1. WMoSSe3 (Cm), sheet, 1 layer: PBE (remark: doubtful) E_vac − E_CBM 3.83 eV
2. monoclinic ZrO2(010) surface (P21/c, no. 14), 7.9 Å thick layer: HSE06@PBE calculated energy band gap 3.58 eV; vs lab value: bulk ZrO2 (monoclinic, P21/c): band gap = 5.83 eV (direct)
3. Al1 Cl1 O1 (Pmmn, no. 59), two-dimensional crystal, 1 monolayer: HSE06@PBE calculated lowest direct bandgap 7.532 eV
4. B1 S3 Sc1(100) surface (I-4m2, no. 119), 6.8 Å thick layer: PBE ionisation energy 6.09 eV
5. C1 N1 Ti2(11-20) surface (R-3m, no. 166), 9.0 Å thick layer: r²SCAN+D3(BJ)-ATM near-Fermi-level density of states (DOS, window half-width ≈ 0.2 eV) 0.450 states/eV per atom
6. Bi2In2As3Br3 (Cm), sheet, 2 layers: PET-OMAD-S+D3(BJ) (machine-learned potential) cleaving energy 0.59 J m-2
7. CaY2Te2Se2 (P2/m): PBEsol calculated energy band gap 0.81 eV
8. O4 Ti1 Zr1(010) surface (P21/m, no. 11), 5.4 Å thick layer: MACE-MPA-0 (machine-learned potential) surface energy per unit area 0.87 J m-2
9. MgZnO2 (P-6m2), N substituting for O (next to 3 Mg and 2 Zn), 1 in 16: SevenNet-l3i5 (machine-learned potential) ΔE_sub 4.87 eV
10. Fe1 Sb2, slab model of the (010) surface, roughly 13 Å in thickness, outermost Sb sites occupied by P: PBE near-Fermi-level density of states (DOS, window half-width ≈ 0.2 eV) 0.593 states/eV per atom, near-EF spin polarization -29.94 %, maximum local spin moment 0.826 μB
11. C3 N3 Nb3 Ta2 W1 (P31m, no. 157): PBEsol average volume per atom 10.5 Å^3/atom
12. Mo3 Re1 S8 (Pmm2, no. 25): rev-vdW-DF2 E_f -0.88 eV atom⁻¹
13. MoAlB MAB phase (Cmcm): vdW-DF calculated energy band gap 0.00 eV; vs lab value: band gap = 0 eV (metallic, no gap)
14. Ge2 Si2 Ti1 W1(110) surface (F222, no. 22), 4.1 Å thick layer: PBEsol surface energy per unit area 1.44 J m-2
15. Au1 Zr2(100) surface (I4/mmm, no. 139), 9.9 Å thick layer: r2SCAN surface energy per unit area 1.89 J m-2
16. Cd3 Se3 Te1 Zn1 (Amm2, no. 38): PET-OMAD-S+D3(BJ) (machine-learned potential) E_f -0.44 eV atom⁻¹
17. Ge1 Sb2 Se2 Te2, neutral V(Ge) defect in a sheet, 28 atoms per supercell: optB88-vdW calculated width of the largest electronic gap close to EF 0.617 eV, calculated E_LUMO − E_HOMO 0.617 eV
18. Zn2SSe (P63mc), (10-10) surface, 16.8 Å film: PET-OMat-S (machine-learned potential) surface energy per unit area 0.40 J m-2
19. Mg3InPt4Zn4 (Pmm2): PBEsol average volume per atom 16.1 Å^3/atom
20. 2H-MoSe2, Sb(Mo) defect, on 1 of 8 sublattice sites: r²SCAN+D3(BJ) total magnetization of the cell 1.001 μB, maximum local spin moment 0.297 μB
21. In6PN5 (P31m): PBEsol average volume per atom 16.8 Å^3/atom
22. rutile TiO2(110) surface, 13.0 Å thick layer: PBEsol surface energy per unit area 0.53 J m-2; vs lab value: TiO2 (rutile, P42/mnm): mean surface energy = 2.2 J/m² (calorimetry)
23. ferroelectric LiTaO3(11-20) surface (R3c, no. 161), 5.2 Å thick layer: vdW-DF E_vac − E_CBM 2.56 eV
24. S2 Sn1 (Pa-3, no. 205): PBE unit-cell edge length a 6.392 Å, mass density 4.650 g/cm³, average distance from each atom to its closest neighbor 2.615 Å, minimum distance between any two atoms 2.615 Å; vs lab value: S2 Sn1 (hexagonal, P-3m1): density = 4.5 g/cm³